First-principles data

## Zr2CS MAX phase in P6_3/mmc, hexagonal, neutral S monovacancy (VS), supercell size: 32 atoms
LAK results
remark: doubtful
density of electronic states g(E) within roughly 0.4 eV on either side of the Fermi level: 0.249 states/eV per atom

## W3MoS4Te4 in Pm, monoclinic
r2SCAN+D3(BJ) results
remark: doubtful
density of electronic states g(E) within roughly 0.4 eV on either side of the Fermi level: 0.243 states/eV per atom

## Ba5Si3 in P4/ncc, tetragonal, neutral Si monovacancy (VSi) (next to 1 Si), supercell size: 32 atoms
r²SCAN results
density of electronic states g(E) within roughly 0.4 eV on either side of the Fermi level: 0.528 states/eV per atom

## AuZn in P6_3/mmc, hexagonal, neutral antisite Au on the Zn sublattice (AuZn), supercell size: 32 atoms
PBEsol results
remark: doubtful: the k-mesh, or the interpolation on it, may be too coarse
density of electronic states g(E) within roughly 0.4 eV on either side of the Fermi level: 0.273 states/eV per atom

## Ga3AsSb2 in P3m1, trigonal, neutral antisite As on the Ga sublattice (AsGa) (next to 3 As and 1 Sb), supercell size: 24 atoms
PBE results
density of electronic states g(E) within roughly 0.4 eV on either side of the Fermi level: 0.101 states/eV per atom

## PtPdGeSi in Pmc2_1, orthorhombic
PBEsol results
density of electronic states g(E) within roughly 0.4 eV on either side of the Fermi level: 0.281 states/eV per atom

## BaSr2Co3O6 in C2, monoclinic
LDA results
remark: doubtful
density of electronic states g(E) within roughly 0.4 eV on either side of the Fermi level: 0.665 states/eV per atom
DOS spin polarization near E_F: -58.66 %

## Ge5C in I-4m2, tetragonal, neutral Ge monovacancy (VGe) (site 1 of 3), supercell size: 30 atoms
GFN1-xTB (tight binding) results
density of electronic states g(E) within roughly 0.4 eV on either side of the Fermi level: 0.264 states/eV per atom

## WTaCuAl5 in P4/mmm, tetragonal, substitutional Zn impurity at the Cu site (ZnCu), 1 out of 4
PBE results
density of electronic states g(E) within roughly 0.4 eV on either side of the Fermi level: 0.299 states/eV per atom

## rock-salt YS, neutral N interstitial (N_i), supercell size: 32 atoms
SCAN results
density of electronic states g(E) within roughly 0.4 eV on either side of the Fermi level: 0.395 states/eV per atom

## MgPd6Au in P4/mmm, Ag substituting for Pd (next to 4 Au and 8 Pd), 1 in 24
PBEsol results
density of electronic states g(E) within roughly 0.4 eV on either side of the Fermi level: 0.844 states/eV per atom

## TaWSSe3 in P3m1, trigonal, neutral antisite S on the W sublattice (SW), supercell size: 24 atoms
MS2 results
density of electronic states g(E) within roughly 0.4 eV on either side of the Fermi level: 0.540 states/eV per atom

## Hf5Zr2N7 in R-3m, rhombohedral, substitutional C impurity at the N site (CN) (site 4 of 4), with 4.76% carbon
PBEsol results
density of electronic states g(E) within roughly 0.4 eV on either side of the Fermi level: 0.297 states/eV per atom

## ZrCl3 in P6_3/mcm, hexagonal, substitutional S impurity at the Cl site (SCl), 1 out of 18
r²SCAN results
remark: doubtful
density of electronic states g(E) within roughly 0.4 eV on either side of the Fermi level: 0.099 states/eV per atom

## Ga4N2PAs in P3m1, neutral Ga vacancy (next to 3 N), 32-atom cell
PBE results
density of electronic states g(E) within roughly 0.4 eV on either side of the Fermi level: 0.231 states/eV per atom

## Ta3WN4 in P-6m2, hexagonal, substitutional Bi impurity at the W site (BiW), 1 out of 4
SCAN results
density of electronic states g(E) within roughly 0.4 eV on either side of the Fermi level: 0.116 states/eV per atom

## HfSeTe in P3m1, trigonal
LDA results
density of electronic states g(E) within roughly 0.4 eV on either side of the Fermi level: 0.221 states/eV per atom

## W5Mo3 in C2/m, monoclinic, substitutional Re impurity at the Mo site (ReMo) (next to 4 Mo and 4 W), with 16.7% rhenium
r²SCAN results
density of electronic states g(E) within roughly 0.4 eV on either side of the Fermi level: 0.497 states/eV per atom

## Ti3WAl8 in Amm2, orthorhombic, substitutional vanadium impurity at the Ti site (site 2 of 3), 1 out of 9
r²SCAN results
density of electronic states g(E) within roughly 0.4 eV on either side of the Fermi level: 0.481 states/eV per atom

## Ta2CN in P3m1, under -3% of biaxial strain in the (0001) plane
r²SCAN results
density of electronic states g(E) within roughly 0.4 eV on either side of the Fermi level: 0.485 states/eV per atom

## Ag6InSn in P4/mmm, tetragonal, substitutional As impurity at the Sn site (AsSn), +3% (001) epitaxial strain, dopant fraction 1/4
LDA results
remark: doubtful
density of electronic states g(E) within roughly 0.4 eV on either side of the Fermi level: 0.270 states/eV per atom

## W3AlMo2N6 in Cm, monoclinic, neutral Mo monovacancy (VMo) (site 2 of 2), supercell size: 36 atoms
r²SCAN results
density of electronic states g(E) within roughly 0.4 eV on either side of the Fermi level: 0.325 states/eV per atom

## Ti4CN3 in Cmmm, orthorhombic, neutral Ti monovacancy (VTi) (next to 2 C and 4 N), supercell size: 32 atoms
optB86b-vdW results
density of electronic states g(E) within roughly 0.4 eV on either side of the Fermi level: 0.313 states/eV per atom

## Hf2NbCN2 in P3m1, trigonal
PBEsol results
density of electronic states g(E) within roughly 0.4 eV on either side of the Fermi level: 0.291 states/eV per atom